{"compound": "BeI4Sn", "space_group": "Cm", "method": "HSE06+D3", "heat of formation [eV per atom]": -0.5}
{"compound": "As4Ir4K3", "space_group": "I-43m", "method": "r2SCAN+rVV10", "heat of formation [eV per atom]": -0.3}
{"compound": "F4HgO2Te", "space_group": "P-1", "method": "r2SCAN+rVV10", "heat of formation [eV per atom]": -1.6}
{"compound": "Au4Lu", "space_group": "I4/m", "method": "r2SCAN+rVV10", "heat of formation [eV per atom]": -0.6}
{"compound": "HfLi2O3", "space_group": "C2/m", "method": "r²SCAN", "heat of formation [eV per atom]": -3.0, "experimental value": "HfLi2O3 (monoclinic, C2/c): formation enthalpy = -1774 kJ/mol (298 K)"}
{"compound": "AlHKSb", "space_group": "P3m1", "method": "r2SCAN+rVV10", "heat of formation [eV per atom]": -0.5}
{"compound": "As6Mo4Rb3W2", "space_group": "I4/mmm", "method": "r²SCAN", "heat of formation [eV per atom]": -0.3}
{"compound": "CaAc3", "space_group": "Pm-3m", "method": "PBE", "heat of formation [eV per atom]": 0.0}